DFT results

* AgSbS (C2/m), at 1.5 GPa: DFT-r2SCAN lattice constant a 7.402 Å, lattice constant b 4.385 Å, lattice constant c 8.649 Å, density 6.194 g/cm³, mean distance to the nearest neighbour 2.495 Å, shortest distance from Sb to its first shell of neighbours 2.499 Å
* Sc2ZrIn (P4/mmm): HISS lowest optical phonon at the zone centre (negative if imaginary) 115.4 cm⁻¹
* CaBeZn2S4 (P3m1): DFT-PBEsol energy of formation -1.03 eV per atom
* Cu₂GaAlS₃Se (No. 1): PET-MAD-S 1.6 (machine-learned potential) shear modulus (Hill average) 31.81 GPa, Young's modulus (Hill average) 83.67 GPa, Poisson's ratio (Hill average) 0.315, longitudinal speed of sound in a polycrystal 5.232 km/s, transverse speed of sound in a polycrystal 2.719 km/s, elastic Debye temperature 338.1 K
* HgMg₃S₄ (No. 115): PET-OMAD-S (machine-learned potential) bulk modulus 56 GPa
* SrAgSCl (No. 129), +2.4% uniaxial deformation along [001], cell otherwise fixed: DFT-PBEsol lowest optical phonon at the zone centre (negative if imaginary) 39.45 cm⁻¹
* CrRu₂Pb (No. 166): optB86b-vdW density of states within about 0.4 eV of the Fermi level 0.533 states/eV per atom, largest spin moment on one atom 2.426 μB
* BeSnSb₂ (No. 122): DFT-PBEsol energy of formation 0.03 eV per atom
* Zr₃TiN₂ (No. 38): DFT-PBEsol bulk modulus 192 GPa
* BiPTe₂I₂ (No. 6): r2SCAN+D3(BJ) hole mass (harmonic mean over directions) 1.269 m_e
* GaAl₃P₃Sb (No. 38): BEEF-vdW hole mass (harmonic mean over directions) 0.203 m_e, shear modulus (Hill average) 42.60 GPa, Young's modulus (Hill average) 106.4 GPa, Poisson's ratio (Hill average) 0.248, Vickers hardness (empirical estimate) 6.433 GPa
* SnGeSi₃ (No. 160): vdW-DF3-opt1 density of states within about 0.2 eV of the Fermi level 0.070 states/eV per atom
* Cu₂CrScO₄ (No. 12): DFT-PBEsol bulk modulus 159 GPa
* PtNiGe (No. 129): DFT-HSE06 energy of formation -0.51 eV per atom
* Fe₂Co (No. 139), under 16 GPa pressure: DFT-HSE06 (remark: without LO-TO splitting) top optical phonon 365 cm⁻¹
* ZrAgIn2 (P4/mmm): DFT-r2SCAN lowest optical phonon at the zone centre (negative if imaginary) 86.78 cm⁻¹
* TaCo2Al (P4/mmm): r2SCAN+rVV10 energy of formation -0.30 eV per atom
* Zn2ZrTiN4 (P2/m): DFT-PBEsol energy of formation -0.87 eV per atom
* 1T-TiTe2 (P-3m1), +1% uniaxial strain along [1-100]: DFT (LDA) lowest optical phonon at the zone centre (negative if imaginary) 103.3 cm⁻¹
* NaLiMgCl₄ (No. 10): PBEsol+D3(BJ) (remark: doubtful: it includes the strain energy of another functional's geometry) energy of mixing from Li2MgCl4 and Na2MgCl4 in the Cmmm structure -1.572 meV/atom
* BaAgSeF (P4/nmm), +1% uniaxial strain along [100]: M06-SX calculated smallest direct gap 2.370 eV
* BaCuBi (No. 187): vdW-DF2 lowest optical phonon at the zone centre (negative if imaginary) 56.05 cm⁻¹
* V₂O (No. 164), constrained to the Ti₂O lattice: PET-MAD-S 1.6 (machine-learned potential) lowest optical phonon at the zone centre (negative if imaginary) -126.5 cm⁻¹
* SnGeSi6 (Pmm2): vdW-DF2 volume 23.7 Å³ per atom